| formula | symmetry | system | functional | result |
|---|---|---|---|---|
| La2ZnSi | P21/m | neutral Zn-on-La antisite (next to 4 Si and 3 Zn), 32-atom cell | HSE | density of states within about 0.4 eV of the Fermi level 0.680 states/eV per atom |
| ordered Cd0.5Zn0.5O | Pna21, No. 33 | (100) face, film 5.9 angstroms in thickness | r2SCAN+rVV10 | ionization energy 5.74 eV |